Simulation summary

Crystal & Symmetry & Theory & Remark & Result & measured \\
\hline
ZnZrGe & P4/nmm, #129 & r²SCAN & - & Zr 4d orbital occupancy per atom 3.4; band center ε_4d − E_F of occupied Zr states -2.44 eV; Zn 3d orbital occupancy per atom 9.9; band center ε_3d − E_F of occupied Zn states -8.26 eV; Ge 4s orbital occupancy per atom 1.4; band center ε_4s − E_F of occupied Ge states -9.74 eV & - \\
CuHf2C & Cmcm, #63 & r²SCAN & - & formation energy -0.6 eV atom⁻¹ & - \\
ZnIrRhMg & F-43m, #216 & r²SCAN & - & interband part of Im ε(ω) at a photon energy of 0.5 eV 45; interband part of Im ε(ω) at a photon energy of 0.75 eV 22; interband part of Im ε(ω) at a photon energy of 1 eV 12; interband part of Im ε(ω) at a photon energy of 1.25 eV 11; interband part of Im ε(ω) at a photon energy of 1.5 eV 6.6; interband part of Im ε(ω) at a photon energy of 2 eV 8.6 & - \\
rhombohedral Al4C3 & R-3m & r²SCAN & - & linear pressure coefficient of E_g -1.5 meV/GPa; calculated band gap volume deformation potential 0.26 eV; calculated direct band gap deformation potential ∂E_g,dir/∂ln V 0.17 eV; bulk modulus 171 GPa & bulk modulus 233 GPa \\
ordered Cs1.5Rb0.5RhO3 & C2/m, #12 & r²SCAN+rVV10 shifted to the HSE06 gap & - & calculated excess of the optical onset over the energy gap 0.02 eV; photon energy at which the direct absorption coefficient reaches 10 μm⁻¹ 2.08 eV & - \\
Pb3La5C & P6_3/mcm, #193 & r²SCAN & - & μ_0M 0.046 T; spin polarisation at the Fermi level -46 % & - \\
Ga3ZnAu4La2 & P-4m2, #115 & r²SCAN & - & calculated VBM–CBM gap 0.0 eV & - \\
Ga3ZnSc3Ge2 & P-62m, #189 & r²SCAN & metallic, and in good metals electrons carry most of the heat & electronic thermal conductivity κ_e at 300 K estimated using the Wiedemann-Franz law 15 W/m-K; B/G ratio 2.02; longitudinal elastic wave velocity (v_l) 5.10 km/s; transverse wave speed c_T 2.78 km/s; average acoustic velocity 3.11 km/s; Θ_D 356 K; κ_ph,min 0.88 W/m-K & - \\
Bi4Rh4Sr3 & I-43m, #217 & r²SCAN+rVV10 & - & total magnetic moment per atom 0.2 μB per atom & - \\
La5CuBi3 & P63/mcm & r²SCAN+rVV10 & - & DOS at the Fermi level 0.79 per eV per atom & - \\
BiInPd2Ti2 & I-42d, #122 & r²SCAN & - & m_n* parallel to the (001) plane 1.1 mₑ; conduction-band effective mass along c 1.1 mₑ & - \\
PdIrMg4Ge2 & P-6m2, #187 & r²SCAN & - & mean Bader atomic volume of magnesium 6.5 Å^3; mean Bader atomic volume of iridium 37.1 Å^3; mean Bader atomic volume of palladium 31.4 Å^3; mean Bader atomic volume of germanium 22.8 Å^3 & - \\